Compound; Symmetry; Functional; Remark; Conduction-band effective mass [m₀]
tetragonal Al2BeN4Si; I-42m; mBJ; -; 0.41
monoclinic Au2S3Si; Cc; hybrid DFT (HSE06); -; 0.44
monoclinic AlInN4Sc2; C2/m; DFT-PBEsol; doubtful; 0.61
monoclinic STe2Zn3; Cc; r²SCAN+D4; -; 0.14